First-principles data

1. otherwise hydrogen-covered silicon (001)-(2×1) surface with SB steps in the rebonded configuration, reaction SiF4(g) → SiF3* + F* (dissociative adsorption) at two neighbouring rebonded atoms at a step's foot (bare Si and bare Si), 4.73 nm² cell: transition-state theory on HSE06-D3(BJ)//r²SCAN+rVV10 (remark: r2SCAN+rVV10 missed its lab check on barriers) log10(rate/s⁻¹) per free site from the gas at 1 Torr, 400 °C 1.1, log10(rate/s⁻¹) per free site from the gas at 1 Torr, 600 °C 1.4, log10(rate/s⁻¹) per free site from the gas at 1 Torr, 800 °C 1.7, log10(rate/s⁻¹) per free site from the gas at 1 Torr, 1000 °C 1.9
2. α-quartz SiO2(0001) with 9.7 F per nm², etch step (*O)SiF3 + FNO(g) → *ONO + SiF4(g) (FNO breaking the last Si-O back bond; once the site has reacted with 1 HF), 1.44 nm² cell: transition-state theory on HSE06-D3(BJ)//r²SCAN+rVV10 (remark: r2SCAN+rVV10 missed its lab check on barriers; a lower path may exist) log10(r/s⁻¹) for barrier crossing per vacant site from the gas at 1 Torr and 25 °C -19.0, log10(r/s⁻¹) for barrier crossing per vacant site from the gas at 1 Torr and 250 °C -10.9, log10(r/s⁻¹) for barrier crossing per vacant site from the gas at 1 Torr and 600 °C -6.3, log10 of the rate constant in s⁻¹ for reaction from the adsorbed state at 25 °C -10.3
3. Si₀.₅Ge₀.₅(100)-2×1 with one Cl saturating the dangling bond of each dimer atom, etch step (*Ge)(*Si)GeCl2 + HCl(g) → (*Si)GeCl3 + *GeH (HCl breaking the Ge-Ge back bond; once the site has reacted with 1 HCl), at the Ge that starts bonded to Cl at 2.17, Cl at 2.18, Si at 2.41 and Ge at 2.45 Å, whose 2.45 Å bond breaks, 1.22 nm² cell: transition-state theory on HSE06-D3(BJ)//r²SCAN+rVV10 (remark: r2SCAN+rVV10 missed its lab check on barriers; includes the strain of a crowded layer; one random arrangement of the alloy) log10(r/s⁻¹) for barrier crossing per vacant site from the gas at 1 Torr and 25 °C -26.5, log10(r/s⁻¹) for barrier crossing per vacant site from the gas at 1 Torr and 250 °C -14.0, log10(r/s⁻¹) for barrier crossing per vacant site from the gas at 1 Torr and 600 °C -7.3, log10 of the rate constant in s⁻¹ for reaction from the adsorbed state at 25 °C -20.5, log10 of the rate constant in s⁻¹ for reaction from the adsorbed state at 250 °C -7.0
4. amorphous Si3N4 with 4.3 F and 4.3 NH per nm², etch step (*N)2SiF2 + CH3F(g) → (*N)SiF3 + *N(CH3) (CH3F breaking the Si-N back bond; once the site has reacted with 1 HF), at the Si that starts bonded to F at 1.58, F at 1.58, N at 1.72 and N at 1.74 Å, whose 1.72 Å bond breaks, 1.16 nm² cell: transition-state theory on HSE06-D3(BJ)//r²SCAN+rVV10 (remark: r2SCAN+rVV10 missed its lab check on barriers; its edge-sharing tetrahedra may be unusually reactive; one patch of a glass that a learned potential made; one site of one small amorphous model; the surface is metastable, as it has a lower form) log10(r/s⁻¹) for barrier crossing per vacant site from the gas at 1 Torr and 25 °C -43.8, log10(r/s⁻¹) for barrier crossing per vacant site from the gas at 1 Torr and 250 °C -24.1, log10(r/s⁻¹) for barrier crossing per vacant site from the gas at 1 Torr and 600 °C -13.4, log10 of the rate constant in s⁻¹ for reaction from the adsorbed state at 25 °C -39.8, log10 of the rate constant in s⁻¹ for reaction from the adsorbed state at 250 °C -18.0, log10 of the rate constant in s⁻¹ for reaction from the adsorbed state at 600 °C -6.4
5. H-terminated 4H-SiC(0001̄) with bilayer steps, reaction SiCl2(g) + H* → SiHCl2* (insertion in a surface bond) at a surface Si atom at a step's edge, 2.62 nm² cell: transition-state theory on RPBE//r²SCAN+rVV10 (remark: not checked against measurements) log10(rate/s⁻¹) per free site from the gas at 1 Torr, 1100 °C -2.3, log10(rate/s⁻¹) per free site from the gas at 1 Torr, 1350 °C -1.6, log10(rate/s⁻¹) per free site from the gas at 1 Torr, 1600 °C -1.0
6. clean Ge(001) 2×1, reaction Ge2H6(g) → GeH3* + GeH3* (dissociative adsorption; the two halves go to facing atoms of two dimer rows) at whichever two nearby dimer atoms give the lowest path (bare Ge and bare Ge), 2.56 nm² cell: transition-state theory on HSE06-D3(BJ)//r²SCAN+rVV10 (remark: r2SCAN+rVV10 missed its lab check on barriers) log10(rate/s⁻¹) per free site from the gas at 1 Torr, 300 °C 2.8, log10(rate/s⁻¹) per free site from the gas at 1 Torr, 400 °C 2.6, log10(rate/s⁻¹) per free site from the gas at 1 Torr, 500 °C 2.5, log10 of the rate constant in s⁻¹ from the adsorbed state at 300 °C 7.2, log10 of the rate constant in s⁻¹ from the adsorbed state at 400 °C 8.0, log10 of the rate constant in s⁻¹ from the adsorbed state at 500 °C 8.5